Computed values

When the Ru + In system (two neutral atoms in free space) (lowest-energy electronic solution found, classical scattering integral over the repulsive part of the pair potential, energy as E_CM) is calculated with scalar-relativistic ωB97M-V (remark: not checked against measurements), the momentum-transfer cross section at 100 eV is 5.21 Å², the momentum-transfer cross section at 300 eV is 3.32 Å², the momentum-transfer cross section at 1000 eV is 1.87 Å² and the momentum-transfer cross section at 3000 eV is 1.03 Å².
When an isolated pair of neutral I and Lu atoms (lowest electronic state found, classical scattering by the repulsive part of the potential, by centre-of-mass energy) is calculated with scalar-relativistic CCSD(T) (remark: not checked against measurements), the momentum-transfer cross section at 100 eV is 5.90 Å² and the momentum-transfer cross section at 300 eV is 3.71 Å².
We ran scalar-relativistic LDA on the Be + Rb system (two neutral atoms in free space) (lowest-energy electronic solution found, classical scattering integral over the repulsive part of the pair potential, energy as E_CM) (remark: not checked against measurements) and found that its momentum-transfer cross section at 100 eV is 2.40 Å², its momentum-transfer cross section at 300 eV is 1.20 Å², its momentum-transfer cross section at 1000 eV is 0.504 Å² and its momentum-transfer cross section at 3000 eV is 0.192 Å².
When a neutral Mn atom interacting with a second neutral Mn atom in vacuum (lowest-energy electronic solution found, classical scattering integral over the repulsive part of the pair potential, energy as E_CM) is calculated with scalar-relativistic PBE0 (remark: not checked against measurements), the momentum-transfer cross section at 100 eV is 2.81 Å², the momentum-transfer cross section at 300 eV is 1.78 Å², the momentum-transfer cross section at 1000 eV is 0.992 Å² and the momentum-transfer cross section at 3000 eV is 0.520 Å².
We ran scalar-relativistic PBE0 on an isolated pair of neutral K and Te atoms (lowest electronic state found, classical scattering by the repulsive part of the potential, by centre-of-mass energy) (remark: not checked against measurements) and found that its momentum-transfer cross section at 100 eV is 4.91 Å², its momentum-transfer cross section at 300 eV is 2.89 Å², its momentum-transfer cross section at 1000 eV is 1.44 Å² and its momentum-transfer cross section at 3000 eV is 0.706 Å².
When the Cd + Lu system (two neutral atoms in free space) (lowest-energy electronic solution found, classical scattering integral over the repulsive part of the pair potential, energy as E_CM) is calculated with scalar-relativistic r²SCAN (remark: not checked against measurements), the momentum-transfer cross section at 100 eV is 5.23 Å², the momentum-transfer cross section at 300 eV is 3.35 Å², the momentum-transfer cross section at 1000 eV is 1.96 Å² and the momentum-transfer cross section at 3000 eV is 1.11 Å².
When the Rb + Sr system (two neutral atoms in free space) (lowest-energy electronic solution found, classical scattering integral over the repulsive part of the pair potential, energy as E_CM) is calculated with scalar-relativistic r²SCAN (remark: not checked against measurements), the momentum-transfer cross section at 100 eV is 5.33 Å², the momentum-transfer cross section at 300 eV is 3.11 Å², the momentum-transfer cross section at 1000 eV is 1.57 Å² and the momentum-transfer cross section at 3000 eV is 0.822 Å².
We ran scalar-relativistic MP2 on the Br + Pb system (two neutral atoms in free space) (lowest-energy electronic solution found, classical scattering integral over the repulsive part of the pair potential, energy as E_CM) (remark: not checked against measurements) and found that its momentum-transfer cross section at 100 eV is 5.37 Å², its momentum-transfer cross section at 300 eV is 3.43 Å², its momentum-transfer cross section at 1000 eV is 1.96 Å² and its momentum-transfer cross section at 3000 eV is 1.07 Å².
When an isolated pair of neutral Li and Lu atoms (lowest electronic state found, classical scattering by the repulsive part of the potential, by centre-of-mass energy) is calculated with scalar-relativistic CCSD(T) (remark: not checked against measurements), the momentum-transfer cross section at 100 eV is 2.13 Å², the momentum-transfer cross section at 300 eV is 1.11 Å², the momentum-transfer cross section at 1000 eV is 0.500 Å² and the momentum-transfer cross section at 3000 eV is 0.212 Å².
When the P + Tc system (two neutral atoms in free space) (lowest-energy electronic solution found, classical scattering integral over the repulsive part of the pair potential, energy as E_CM) is calculated with scalar-relativistic CCSD(T) (remark: not checked against measurements), the momentum-transfer cross section at 100 eV is 3.72 Å², the momentum-transfer cross section at 300 eV is 2.31 Å², the momentum-transfer cross section at 1000 eV is 1.15 Å² and the momentum-transfer cross section at 3000 eV is 0.555 Å².
When the Sc + Sb system (two neutral atoms in free space) (lowest-energy electronic solution found, classical scattering integral over the repulsive part of the pair potential, energy as E_CM) is calculated with scalar-relativistic MP2 (remark: not checked against measurements), the momentum-transfer cross section at 100 eV is 4.76 Å², the momentum-transfer cross section at 300 eV is 2.84 Å², the momentum-transfer cross section at 1000 eV is 1.45 Å² and the momentum-transfer cross section at 3000 eV is 0.730 Å².
We ran scalar-relativistic ωB97M-V on the K + Nb system (two neutral atoms in free space) (lowest-energy electronic solution found, classical scattering integral over the repulsive part of the pair potential, energy as E_CM) (remark: not checked against measurements) and found that its momentum-transfer cross section at 100 eV is 4.17 Å², its momentum-transfer cross section at 300 eV is 2.50 Å², its momentum-transfer cross section at 1000 eV is 1.28 Å² and its momentum-transfer cross section at 3000 eV is 0.614 Å².
When the As + Y system (two neutral atoms in free space) (lowest-energy electronic solution found, classical scattering integral over the repulsive part of the pair potential, energy as E_CM) is calculated with scalar-relativistic r²SCAN (remark: not checked against measurements), the momentum-transfer cross section at 100 eV is 4.55 Å², the momentum-transfer cross section at 300 eV is 2.77 Å², the momentum-transfer cross section at 1000 eV is 1.47 Å² and the momentum-transfer cross section at 3000 eV is 0.780 Å².
We ran scalar-relativistic ωB97M-V on an isolated pair of neutral Ar and As atoms (lowest electronic state found, classical scattering by the repulsive part of the potential, by centre-of-mass energy) (remark: not checked against measurements) and found that its momentum-transfer cross section at 100 eV is 3.87 Å², its momentum-transfer cross section at 300 eV is 2.23 Å², its momentum-transfer cross section at 1000 eV is 1.09 Å² and its momentum-transfer cross section at 3000 eV is 0.527 Å².
We ran scalar-relativistic MP2 on the O + Hg system (two neutral atoms in free space) (lowest-energy electronic solution found, classical scattering integral over the repulsive part of the pair potential, energy as E_CM) (remark: not checked against measurements) and found that its momentum-transfer cross section at 100 eV is 3.12 Å², its momentum-transfer cross section at 300 eV is 1.91 Å², its momentum-transfer cross section at 1000 eV is 0.992 Å² and its momentum-transfer cross section at 3000 eV is 0.480 Å².
We ran scalar-relativistic ωB97M-V on the O + Na system (two neutral atoms in free space) (lowest-energy electronic solution found, classical scattering integral over the repulsive part of the pair potential, energy as E_CM) (remark: not checked against measurements) and found that its momentum-transfer cross section at 100 eV is 1.66 Å², its momentum-transfer cross section at 300 eV is 0.869 Å², its momentum-transfer cross section at 1000 eV is 0.380 Å² and its momentum-transfer cross section at 3000 eV is 0.140 Å².
When the N + Ta system (two neutral atoms in free space) (lowest-energy electronic solution found, classical scattering integral over the repulsive part of the pair potential, energy as E_CM) is calculated with scalar-relativistic r²SCAN (remark: not checked against measurements), the momentum-transfer cross section at 100 eV is 2.63 Å², the momentum-transfer cross section at 300 eV is 1.65 Å², the momentum-transfer cross section at 1000 eV is 0.848 Å² and the momentum-transfer cross section at 3000 eV is 0.406 Å².
When the V + Hf system (two neutral atoms in free space) (lowest-energy electronic solution found, classical scattering integral over the repulsive part of the pair potential, energy as E_CM) is calculated with scalar-relativistic PBE0 (remark: not checked against measurements), the momentum-transfer cross section at 100 eV is 3.91 Å², the momentum-transfer cross section at 300 eV is 2.55 Å², the momentum-transfer cross section at 1000 eV is 1.47 Å² and the momentum-transfer cross section at 3000 eV is 0.792 Å².
When the Ca + Sb system (two neutral atoms in free space) (lowest-energy electronic solution found, classical scattering integral over the repulsive part of the pair potential, energy as E_CM) is calculated with scalar-relativistic MP2 (remark: not checked against measurements), the momentum-transfer cross section at 100 eV is 4.83 Å², the momentum-transfer cross section at 300 eV is 2.85 Å², the momentum-transfer cross section at 1000 eV is 1.44 Å² and the momentum-transfer cross section at 3000 eV is 0.717 Å².
We ran scalar-relativistic LDA on the Rh + Cs system (two neutral atoms in free space) (lowest-energy electronic solution found, classical scattering integral over the repulsive part of the pair potential, energy as E_CM) (remark: not checked against measurements) and found that its momentum-transfer cross section at 100 eV is 5.19 Å², its momentum-transfer cross section at 300 eV is 3.48 Å², its momentum-transfer cross section at 1000 eV is 1.99 Å² and its momentum-transfer cross section at 3000 eV is 1.08 Å².
When the H + Nb system (two neutral atoms in free space) (lowest-energy electronic solution found, classical scattering integral over the repulsive part of the pair potential, energy as E_CM) is calculated with scalar-relativistic ωB97M-V (remark: not checked against measurements), the momentum-transfer cross section at 100 eV is 1.10 Å², the momentum-transfer cross section at 300 eV is 0.507 Å², the momentum-transfer cross section at 1000 eV is 0.168 Å² and the momentum-transfer cross section at 3000 eV is 0.0531 Å².
We ran scalar-relativistic Hartree-Fock on the Pt + Bi system (two neutral atoms in free space) (lowest-energy electronic solution found, classical scattering integral over the repulsive part of the pair potential, energy as E_CM) (remark: not checked against measurements) and found that its momentum-transfer cross section at 100 eV is 6.24 Å², its momentum-transfer cross section at 300 eV is 4.17 Å², its momentum-transfer cross section at 1000 eV is 2.45 Å² and its momentum-transfer cross section at 3000 eV is 1.41 Å².
When the Ar + Pb system (two neutral atoms in free space) (lowest-energy electronic solution found, classical scattering integral over the repulsive part of the pair potential, energy as E_CM) is calculated with scalar-relativistic CCSD(T) (remark: not checked against measurements), the momentum-transfer cross section at 100 eV is 4.95 Å², the momentum-transfer cross section at 300 eV is 2.96 Å², the momentum-transfer cross section at 1000 eV is 1.57 Å² and the momentum-transfer cross section at 3000 eV is 0.803 Å².
We ran scalar-relativistic MP2 on the Rb + Ru system (two neutral atoms in free space) (lowest-energy electronic solution found, classical scattering integral over the repulsive part of the pair potential, energy as E_CM) (remark: not checked against measurements) and found that its momentum-transfer cross section at 100 eV is 4.64 Å², its momentum-transfer cross section at 300 eV is 3.01 Å², its momentum-transfer cross section at 1000 eV is 1.68 Å² and its momentum-transfer cross section at 3000 eV is 0.873 Å².
When an isolated pair of neutral C and Al atoms (lowest electronic state found, classical scattering by the repulsive part of the potential, by centre-of-mass energy) is calculated with scalar-relativistic LDA (remark: not checked against measurements), the momentum-transfer cross section at 100 eV is 1.72 Å², the momentum-transfer cross section at 300 eV is 0.857 Å², the momentum-transfer cross section at 1000 eV is 0.356 Å² and the momentum-transfer cross section at 3000 eV is 0.126 Å².
We ran scalar-relativistic ωB97M-V on the Li + V system (two neutral atoms in free space) (lowest-energy electronic solution found, classical scattering integral over the repulsive part of the pair potential, energy as E_CM) (remark: not checked against measurements) and found that its momentum-transfer cross section at 100 eV is 1.54 Å², its momentum-transfer cross section at 300 eV is 0.741 Å², its momentum-transfer cross section at 1000 eV is 0.295 Å² and its momentum-transfer cross section at 3000 eV is 0.106 Å².
When the Nb + Te system (two neutral atoms in free space) (lowest-energy electronic solution found, classical scattering integral over the repulsive part of the pair potential, energy as E_CM) is calculated with scalar-relativistic CCSD(T) (remark: not checked against measurements), the momentum-transfer cross section at 100 eV is 5.60 Å², the momentum-transfer cross section at 300 eV is 3.49 Å², the momentum-transfer cross section at 1000 eV is 1.90 Å² and the momentum-transfer cross section at 3000 eV is 1.03 Å².
When the La + Bi system (two neutral atoms in free space) (lowest-energy electronic solution found, classical scattering integral over the repulsive part of the pair potential, energy as E_CM) is calculated with scalar-relativistic ωB97M-V (remark: not checked against measurements), the momentum-transfer cross section at 100 eV is 6.69 Å², the momentum-transfer cross section at 300 eV is 4.21 Å², the momentum-transfer cross section at 1000 eV is 2.40 Å² and the momentum-transfer cross section at 3000 eV is 1.33 Å².
When the Na + Ga system (two neutral atoms in free space) (lowest-energy electronic solution found, classical scattering integral over the repulsive part of the pair potential, energy as E_CM) is calculated with scalar-relativistic MP2 (remark: not checked against measurements), the momentum-transfer cross section at 100 eV is 2.82 Å², the momentum-transfer cross section at 300 eV is 1.68 Å², the momentum-transfer cross section at 1000 eV is 0.797 Å² and the momentum-transfer cross section at 3000 eV is 0.363 Å².
We ran scalar-relativistic PBE0 on the S + Cl system (two neutral atoms in free space) (lowest-energy electronic solution found, classical scattering integral over the repulsive part of the pair potential, energy as E_CM) (remark: not checked against measurements) and found that its momentum-transfer cross section at 100 eV is 3.25 Å², its momentum-transfer cross section at 300 eV is 1.84 Å², its momentum-transfer cross section at 1000 eV is 0.799 Å² and its momentum-transfer cross section at 3000 eV is 0.342 Å².
We ran scalar-relativistic ωB97M-V on an isolated pair of neutral Ge and Re atoms (lowest electronic state found, classical scattering by the repulsive part of the potential, by centre-of-mass energy) (remark: not checked against measurements) and found that its momentum-transfer cross section at 100 eV is 4.63 Å², its momentum-transfer cross section at 300 eV is 2.96 Å², its momentum-transfer cross section at 1000 eV is 1.68 Å² and its momentum-transfer cross section at 3000 eV is 0.945 Å².
We ran scalar-relativistic r²SCAN on the Y + La system (two neutral atoms in free space) (lowest-energy electronic solution found, classical scattering integral over the repulsive part of the pair potential, energy as E_CM) (remark: not checked against measurements) and found that its momentum-transfer cross section at 100 eV is 5.66 Å², its momentum-transfer cross section at 300 eV is 3.55 Å², its momentum-transfer cross section at 1000 eV is 1.91 Å² and its momentum-transfer cross section at 3000 eV is 1.02 Å².